{"compound": "NbTl2CsSe4", "space_group": "I222, No. 23", "method": "r²SCAN+rVV10", "distance to the convex hull [meV atom⁻¹]": 70, "cohesive energy (E_coh) [eV atom⁻¹]": 3.73, "crystallographic density Dx [g/cm3]": 5.65, "formation energy per atom including spin-orbit coupling [eV atom⁻¹]": -0.817}